## FeAl3Si2 [Pbcn], (110) surface, ending in Al2Si2 over Al
r2SCAN results
E_vac − EF: 4.6 eV

## Al1 Mn2 Ta1 [Fm3̄m], (111) surface plane, outermost layer half a plane of Mn, subsurface Al
r2SCAN results
E_vac − EF: 3.7 eV

## Ba2 Ga1 Sn3 [Cm], (001) surface plane, outermost layer Sn, subsurface Ba
r2SCAN results
E_vac − EF: 3.3 eV

## Ni5Ge [C2/m], (100) surface, ending in 2 Ni over 2 Ni
r2SCAN results
E_vac − EF: 4.4 eV

## B4 Rh4 Th1 [P4₂/nmc], (100) surface plane, outermost layer ThRh₂B₂, subsurface B
r2SCAN results
E_vac − EF: 3.3 eV

## Ba1 In5 Rh2 [Immm], (010) surface plane, outermost layer 2 In, subsurface BaRh₂In
r2SCAN results
E_vac − EF: 3.7 eV

## half-Heusler ScNiSb [F4̄3m], (100) surface plane, outermost layer Ni, subsurface ScSb
r2SCAN results
E_vac − EF: 3.5 eV

## Fe4 Sn1 Ti1 [F4̄3m], (110) surface plane, outermost layer 2 Fe, subsurface TiFe₂Sn
r2SCAN results
E_vac − EF: 3.8 eV

## CaPd2Si2 [I4/mmm], (101) surface, ending in Ca over Pd
r2SCAN results
E_vac − EF: 2.2 eV

## C1 Sc1 [Pnma], (001) surface plane, outermost layer Sc, subsurface 2 C, Sc and Sc
r2SCAN results
E_vac − EF: 3.5 eV

## Ga2 Mg8 Zn1 [C2/m], (010) surface plane, outermost layer Ga2 Mg8 Zn1, subsurface Ga2 Mg8 Zn1
r2SCAN results
E_vac − EF: 3.8 eV

## hexagonal RhB, (101̄2) surface plane, outermost layer Rh, subsurface 2 B
r2SCAN results
E_vac − EF: 5.0 eV

## Ag2 Mg10 Y1 [Fmmm], (001) surface plane, outermost layer 2 Mg, subsurface 2 Mg and 2 Mg
r2SCAN results
E_vac − EF: 3.9 eV

## Pd2 Sc7 Se2 [Imm2], (010) surface plane, outermost layer ScSe₂, subsurface Sc
r2SCAN results
E_vac − EF: 3.6 eV

## Ag2 La1 [Imma], (011) surface plane, outermost layer Ag, subsurface LaAg
r2SCAN results
E_vac − EF: 3.4 eV

## In4 Sr1 [I4/mmm], (001) surface plane, outermost layer In, subsurface 2 In
r2SCAN results
E_vac − EF: 4.2 eV

## Sc3AlO [Pm-3m], (111) surface, ending in O over Sc3Al
r2SCAN results
E_vac − EF: 4.4 eV

## lacunar spinel GaNb₄S₈, (100) surface plane, outermost layer 4 S, subsurface 2 Nb
r2SCAN results
E_vac − EF: 5.0 eV

## Mo2 S2 Se4 Ti1 [P3m1], (0001) surface plane, outermost layer Se, subsurface Mo, Se and S
r2SCAN+rVV10 results
E_vac − EF: 5.5 eV

## Au2 Dy2 In1 [P4/mbm], (110) surface plane, outermost layer Au, subsurface Dy₂Au₂
r2SCAN results
E_vac − EF: 4.4 eV

## Au1 Ga1 Mg1 [P6̄2m], (112̄1) surface plane, outermost layer half a plane of Au, subsurface Ga
r2SCAN results
E_vac − EF: 4.1 eV

## Ba5 La1 O6 [C2/m], (001) surface plane, outermost layer half a plane of Ba, subsurface 3 O
r2SCAN results
E_vac − EF: 2.7 eV

## Ga1 Pt1 Ti1 [P6₃/mmc], (101̄2) surface plane, outermost layer PtGa, subsurface 2 Ti
r2SCAN results
E_vac − EF: 4.4 eV

## Pr1 Pt1 [Cmcm], (001) surface plane, outermost layer Pr1 Pt1, subsurface Pr1 Pt1
r2SCAN results
E_vac − EF: 3.2 eV

## SmAu2In [Fm-3m], (100) surface, ending in SmIn over 2 Au
r2SCAN results
E_vac − EF: 3.4 eV

## Al5 Co6 Ga1 [Cmmm], (001) surface plane, outermost layer half a plane of GaAl₂, subsurface 3 Co
r2SCAN results
E_vac − EF: 4.4 eV

## C1 Si1 V3 [Cmcm], (010) surface plane, outermost layer 2 Si, subsurface 2 V
r2SCAN results
E_vac − EF: 5.0 eV

## Ba6 O1 Si2 [P2₁/c], (001) surface plane, outermost layer 2 Ba, subsurface Ba
r2SCAN results
E_vac − EF: 2.2 eV

## Hf3 N2 Ti1 [Amm2], (011) surface plane, outermost layer half a plane of N, subsurface Hf, Hf, N and Ti
r2SCAN results
E_vac − EF: 4.5 eV

## Li1 Rh1 [P6̄m2], (101̄1) surface plane, outermost layer Rh, subsurface Li
r2SCAN results
E_vac − EF: 4.2 eV

## Sc4RuCu2Ga [R-3m], (10-11) surface, ending in Sc over Cu, Sc and Ru
r2SCAN results
E_vac − EF: 3.2 eV

## Al9 Pd2 Sr1 [I4₁/amd], (110) surface plane, outermost layer 2 Al, subsurface 2 Al and 2 Pd
r2SCAN results
E_vac − EF: 4.3 eV